Calculations on the reaction H2O → OH* + H* (dissociative adsorption) on Co(0001) clean surface (0.84 nm² supercell) with rev-vdW-DF2//r²SCAN+rVV10 (remark: not checked against measurements) yield an energy of adsorption before reaction, with negative values for bound states of -0.43 eV and a ΔE_rxn from the separated reactants to the product of -0.95 eV.
Calculations on a Ba atom occupying a Hf lattice site adjacent to a N atom occupying an O lattice site in baddeleyite-type HfO2 (charge +2, spin 1/2, on the O site with 3 Hf at a mean 2.08 Å, about C1 symmetry, nucleus: Hf with 7 O at 2.06 to 2.23 Å and 1 N at 2.67 Å, 2.67 Å from the atom with the most spin) with DD-PBE0 on HSE06 geometries yield a spin density integrated over the atom's Voronoi cell of 0.013 electrons.
With DD-PBE0 on HSE06 geometries, we obtain for Cr on Zr's site in monoclinic ZrO2 (P21/c) (charge -1, spin 3/2, about C1 symmetry, nucleus: O with 1 Cr at 1.93 Å and 2 Zr at 2.02 to 2.14 Å, 1.93 Å from the atom with the most spin) an isotropic ¹⁷O HFCC of 3.14 MHz, an anisotropic ¹⁷O hyperfine coupling constant b (A∥ = a + 2b) of 1.74 MHz, an oxygen-17 quadrupole coupling constant (QCC) of -2.00 MHz and a spin density integrated over the atom's Voronoi cell of 0.026 electrons.
Calculations on one adsorbed Mn atom on a (110)-oriented Cu substrate compressed by 3% along both in-plane directions with r²SCAN+rVV10 yield a d_min(adatom–Cu) at the saddle point of the lowest-energy hopping path of 2.38 angstrom, an adatom height at the transition state of the easiest hop, relative to the clean surface's outermost atom of 1.32 angstrom, an atoms-in-molecules (AIM) charge at the saddle point of the minimum-barrier hop of 0.59 e and a magnitude of the Hirshfeld atomic spin population N↑ − N↓ of the adatom at the easiest hop's saddle point of 4.69 Bohr magnetons.
With DFT (r2SCAN), we obtain for an O atom (bonded to 2 In and 2 Zn; 3.82 Å from the defect) at interstitial H (charge +1; as a hydroxyl; nearest metals Zn at 2.4 Å, Zn at 2.5 Å, Zn at 2.5 Å, In at 2.8 Å and Zn at 2.9 Å) in amorphous ternary oxide containing indium and zinc in a mole ratio of 2 to 1 (remark: not checked against measurements; a learned potential made the glass; without the cell's charged background, about 0.2 eV higher per unit of positive charge; with the core hole its sign may differ) an initial-state oxygen 1s core-electron binding energy minus its mean value in the film without defects of 0.54 eV and an O 1s BE shift (initial state only, same atom, defective minus pristine) of 0.13 eV.
Calculations on an O atom (in C4H10AlO3; bonded to O and C; accepting an H bond from O) of the adsorbed product of the step O-AlEt2* + O3 → O-AlEt(CH2CH2-OOOH)* (earlier: AlEt3 monomer binds at O-H and loses Et as C2H6) on hydroxylated α-cristobalite SiO2(101) (single silanols, 4.9 OH/nm²) (at a coverage of 0.61/nm²) with PBEsol ΔSCF on r²SCAN+rVV10 geometries (remark: its lab check passed, but had no case like this; the product may have lower forms; less sure, as electrons probably drifted into a level that the hole pulls down) yield a binding energy E_b of the oxygen 1s level with respect to the vacuum level of the surface without adsorbates (calibrated to one measured line) of 538.86 eV and an oxygen 1s core-electron binding energy shift (ΔCEBE) from the same level in the substrate of 0.92 eV.
With RPBE on rescaled r²SCAN geometries, we obtain for the Cl-O pair (Cl on Ni's site and O off-centre on a vacant Ni site) in NiAl (Pm-3m) (CsCl type structure, 108-site supercell, 5.27 Å apart, on lattice sites 4.96 Å apart, sharing no host neighbours, O beside 4 Al and 1 Ni) (remark: not checked against measurements; may include binding to the vacancy beside O; the interaction reaches far, so further shells and periodic images may matter) a binding energy E_b (positive values indicate an attractive interaction) of 0.124 eV.
Calculations on N at an interstitial site in 4H-SiC (4H host, 1×10²⁰ defects per cm³ in charge state -1, scattering by free electrons and holes omitted) with PBEsol (partly with r²SCAN force constants) + T-matrix and Boltzmann transport (remark: the same calculation in r2SCAN missed its lab check on dopants that give free carriers; the defect's scattering is probably a little low; from a small supercell, whose images affect the defect strongly) yield a κ_L (⊥ c, 300 K) of 163 W/(m·K) and a lattice thermal conductivity along the c axis at 300 K of 152 W/(m·K).
With HISS, we obtain for C at a substitutional site adjacent to S at a substitutional site in Si (total magnetic moment 1 μB for q = +1 and 0 μB for q = 0) (remark: such values missed their lab check) a lattice relaxation energy in charge state +1, starting from the relaxed structure of charge state 0 of 0.16 eV, a Huang-Rhys parameter for charge state +1, from the relaxed geometry of charge state 0 of 4.1, a ħω_eff, charge state q = +1, along the +1/0 configuration coordinate of 38 meV, a lattice relaxation energy in charge state 0, starting from the relaxed structure of charge state +1 of 0.16 eV, a Huang-Rhys parameter for charge state 0, from the relaxed geometry of charge state +1 of 3.9 and a ħω_eff, charge state q = 0, along the +1/0 configuration coordinate of 41 meV.
Calculations on a Ga atom (bonded to 4 O at 1.82 to 1.88 Å) (the 2nd highest in coupling of 3 such) in amorphous In-Ga-Zn oxide (In:Ga:Zn = 1:4:1) (defect-free, quenched sample 6) with r²SCAN with semicore states (remark: such values missed their lab check; a learned potential made the glass; the sign means little, as η is near 1) yield a ⁷¹Ga quadrupolar coupling constant C_Q of -12.9 MHz.
Calculations on Zn5 cluster adsorbed on monolayer WS2 (adsorbed without reacting with the surface) with DFT (PBEsol) (remark: the same calculation in r2SCAN+rVV10 missed its lab check; a larger cell may hold a lower, longer shape) yield an E_upright/heaped − E_flat of 0.05 eV.
With HSE06 on r²SCAN geometries, we obtain for an O atom (bonded to 1 Ga and 3 Zn; 3.26 Å from the defect) at interstitial H (charge -1; as a hydroxyl; nearest metals Ga at 2.6 Å, In at 2.7 Å, In at 2.7 Å, Zn at 2.8 Å and Zn at 2.8 Å) in In-Ga-Zn oxide (amorphous, 3:1:2 metal atomic ratio) (remark: such values missed their lab check; a learned potential made the glass; metals trap two of the electrons, and in HSE06 such forms are almost never as stable as charge +1; includes a lasting rearrangement of the glass) a ¹⁷O quadrupolar coupling constant C_Q of -3.40 MHz.
With r²SCAN+rVV10, we obtain for the etch step (*Ge)2Ge(OH)2 + H2O(g) + NH3(g) → (*Ge)Ge(OH)3 + *GeH + NH3(g) (H2O breaking the Ge-Ge back bond, with NH3 as the proton's relay; once the site has reacted with 1 H2O) on H/Ge(111) at a coverage of one H on every top-layer Ge atom (cell area 1.25 nm²) (remark: its k-points omit Γ, so the gap may be too wide) a calculated HOMO–LUMO gap of the thin slab before the step, including surface states of 1.55 eV and a calculated HOMO–LUMO gap of the thin slab after the step (including surface states, any gaseous product removed) of 1.53 eV.
With RPBE//rev-vdW-DF2, we obtain for Co(CO)3(NO)(ads) on CoSi2(111) (Si-term., 3.6 CO/nm² preadsorbed) (supercell area of 1.12 nm²) (remark: the same calculation in rev-vdW-DF2 missed its lab check on clean surfaces) an E_ads (negative if bound) of 0.98 eV.
Calculations on a hydroxyl's O at interstitial H (charge +1) in amorphous InGaZnO4 (cooled at 270 K/ps) with LAK ΔSCF on r²SCAN geometries (remark: a learned potential made the glass; without the cell's charged background, about 0.2 eV higher per unit of positive charge; some sites include a lasting rearrangement of the glass) yield a chemical shift of the O 1s binding energy with respect to its average in the defect-free film, averaged over the 6 O atoms bound to 1 In and 2 Zn of 1.60 eV.
Calculations on polar orthorhombic (Pca21) ZrO2 with Sn on 6.25% of the cation sites ((001) film, -2% biaxial strain, Zr30Sn2O64 SQS cell, homogeneous polarization switching with polar and spacer layers interchanged) with r²SCAN+rVV10 yield an average anion displacement during polarization switching, measured against the cations of 0.603 angstrom and a path-averaged effective charge of an anion of -2.03 e.
Calculations on a Ta atom (bonded to 1 H at 1.78 Å, 2 O at 2.03 to 2.10 Å and 5 N at 2.25 to 2.44 Å; bonded to the added H; 0.5 Å outside the electrode's outer plane) at interstitial H (1.8 Å into the amorphous HfO2 from the electrode's outer plane) in a stack of amorphous HfO2 between TaN(001) electrodes with 4.8 more O per nm² with LAK ΔSCF on r²SCAN geometries (remark: atoms' shifts narrowly missed their lab check; one small model of the interface; the stack has a lower, rebuilt form) yield a Fermi-referenced Ta 4f binding energy of the solid minus the vacuum-referenced value for TaF5 gas of -10.70 eV and a Ta 4f XPS peak shift on the binding-energy scale, measured from the mean position inside the defect-free electrode of 1.08 eV.
With HSE06 on r²SCAN geometries, we obtain for an O atom (bonded to 3 In; 3.46 Å from the defect) at an O vacancy holding two H (charge 0; as two H on metals; the missing O was bonded to 3 In; nearest metals In at 2.0 Å, In at 2.1 Å, In at 2.2 Å, In at 3.3 Å and Zn at 3.3 Å) in amorphous In-Zn oxide (In:Zn = 5:1) (remark: such values missed their lab check; a learned potential made the glass) a ¹⁷O quadrupolar coupling constant C_Q of 3.83 MHz.
With optB88-vdW//rev-vdW-DF2, we obtain for the reaction SiF4* → SiF3* + F* on Si-terminated IrSi(011) (axes b < a < c) precovered with 15.3 Si per nm² (1.57 nm² cell) (remark: not checked against measurements; the surface itself rearranges; the layer is metastable) a Δ_rE for separately adsorbed species of -1.50 eV.
With DFT (r2SCAN), we obtain for substitutional zinc on an ruthenium site in a-Ru50Ta50 (unweighted average over sites) (remark: not checked against measurements; a learned potential made the glass; only 2 sites gave a value) an energy of substitution with Zn and Ru chemical potentials taken from the bulk elements of 0.15 eV.
With DFT (PBEsol), we obtain for rs-GaN with 4.17 cation% Ca and 4.17 cation% Sn (zero external stress, random alloy modelled by one Ga44Ca2Sn2N48 SQS) (remark: the same calculation in r2SCAN+rVV10 missed its lab check) an E − E_wz of 750.2 meV per formula unit.
Calculations on the reaction NH2(g) + H* → NH3(g) (abstraction by a radical) at a surface N adatom on H-covered 2×2 InN(0001) with adsorbed N adatoms (1.30 nm² supercell) with HSE06-D3(BJ)//r²SCAN+rVV10 (remark: not checked against measurements) yield an energy change on going from the separated reactants to the separated products of 0.00 eV, a reaction energy ΔE, separated reactants → adsorbed products (before desorption) of -0.95 eV and a product desorption energy of 0.96 eV.
With transition-state theory on PBEsol with r²SCAN+rVV10's prefactor, we obtain for Sn_1 on Ta(100) (remark: the same calculation in r2SCAN+rVV10 missed its lab check on barriers) a per-path rate constant for hopping in the lowest-barrier direction at 25 °C of 3.6e-16 s⁻¹, a per-path rate constant for hopping in the lowest-barrier direction at 100 °C of 1.5e-10 s⁻¹, a per-path rate constant for hopping in the lowest-barrier direction at 250 °C of 0.00040 s⁻¹ and a per-path rate constant for hopping in the lowest-barrier direction at 400 °C of 1.4 s⁻¹.
With ωB97M-V/SMD//B3LYP-D4 with 12 explicit outer waters and a learned potential's vibrations, we obtain for the aqueous conversion of [Bi(H2PO4)2(H2O)4]⁺ (pentagonal pyramidal, singlet, ligand bound by 2 phosphoryl O, protonated at phosphoryl O ×4) to [Bi(H2PO4)2(H2O)5]⁺ (capped octahedral, singlet, ligand bound by 2 phosphoryl O, protonated at phosphoryl O ×4) (balanced by liquid water; ligand, in any protonation state: phosphate) (remark: not checked against measurements; unsure by about 10 kJ/mol) a standard Gibbs energy change at 25 °C of 3.0 kJ/mol.
With RPBE//rev-vdW-DF2, we obtain for CH3CHI adsorbate on Rh(111) with a preadsorbed Me-amd density of 2.5 nm⁻² (1.57 nm² cell, Me-amd: N,N'-dimethylacetamidinate) (remark: the same calculation in rev-vdW-DF2 missed its lab check on clean surfaces) a ΔE_f (vs. CH4(g), HI(g), H2(g)) of 3.78 eV.
Calculations on Si on Hf's site next to interstitial O in HfZrO4 (Pc) (polar orthorhombic phase, Hf and Zr in alternate (001) planes, charge +1, spin 1/2, about C1 symmetry, nucleus: O with 1 O at 1.31 Å, 1 Hf at 2.28 Å and 1 Zr at 2.31 Å, 1.31 Å from the atom with the most spin) with r²SCAN on HSE06 geometries (remark: this charge is never the stable one) yield an oxygen-17 quadrupole coupling constant (QCC) of -15.2 MHz and a spin density integrated over the atom's Voronoi cell of 0.299 electrons.
With DFT (PBEsol), we obtain for an α-In2Se3-type monolayer of AlInSSe2 (Se-Al-S-In-Se from the bottom) (the polar form is the one with its fourfold metal below, in a form with sixfold metals and the middle anion centred (AbCaB), on the polar form's lattice) (remark: not checked against measurements) a relative energy (polar phase set to zero) of 366.48 meV per 5-atom cell.
Calculations on a Li atom occupying a Ga lattice site adjacent to a Mg atom occupying a Ga lattice site in GaN (spin state with total moment 1 μB for defect charge 0 and 2 μB for defect charge -1, metastable form of the defect at charge -1) with DD-r²SCAN (remark: such values missed their lab check) yield a lattice relaxation energy in charge state 0, starting from the relaxed structure of charge state -1 of 1.05 eV, a Huang-Rhys parameter for charge state 0, from the relaxed geometry of charge state -1 of 37, a ħω_eff, charge state q = 0, along the 0/-1 configuration coordinate of 26 meV, a lattice relaxation energy in charge state -1, starting from the relaxed structure of charge state 0 of 1.09 eV, a Huang-Rhys parameter for charge state -1, from the relaxed geometry of charge state 0 of 36 and a ħω_eff, charge state q = -1, along the 0/-1 configuration coordinate of 28 meV.
With PBEsol (partly with r²SCAN force constants) + T-matrix, we obtain for interstitial Li in wurtzite ZnO (P63mc) (charge +1) (remark: not checked against measurements; the defect's scattering is probably a little low; a charged defect's resonance can depend on the cell's size) a f_res,min from the phonon scattering phase shifts, sharp or broad resonance of 3.9 THz.
Calculations on wurtzite CdS (P6₃mc) with an Ga-for-Cd substitution of 6.25%, 1.2×10²¹ per cm³ (ordered neutral dopants, r2SCAN+rVV10 lattice parameters of the pristine host, spin-orbit coupling neglected) with HSE06 on r²SCAN geometries (remark: not checked against measurements; the Fermi level is uncertain) yield a height of the Fermi level above the conduction band bottom of 1.372 eV.
Calculations on a Zn atom (neighbours O at 1.95, 1.99, 2.03 and 2.05 Å; nearest metal Zn at 2.94 Å; 2.12 Å from the defect) at an O vacancy (charge +2; the missing O was bonded to 1 In and 4 Zn; nearest metals Zn at 2.0 Å, Zn at 2.1 Å, Zn at 2.3 Å, In at 2.4 Å and Zn at 3.0 Å) in amorphous ternary oxide containing indium and zinc in a mole ratio of 1 to 3 with LAK on r²SCAN geometries (remark: such values missed their lab check; a learned potential made the glass; includes a lasting rearrangement of the glass) yield a ⁶⁷Zn quadrupolar coupling constant C_Q of 23.7 MHz and a quadrupolar asymmetry of 0.51.
With r²SCAN+rVV10, we obtain for a shorted capacitor of wurtzite Al0.67Sc0.33N (0001) between Pt(111) electrodes (8 cation planes thick, ordered alloy with zigzag chains of the rarer cation, fcc Pt strained to fit the film, single domain, with 1/3 F added for each outermost cation at its top interface, polarized toward the top interface, planes counted from the interface that the polarization points away from) (remark: not checked against measurements) a local density of states at the Fermi energy in cation plane 7 of 0.0015 per eV per cation and a local density of states at the Fermi energy in cation plane 8 of 0.032 per eV per cation.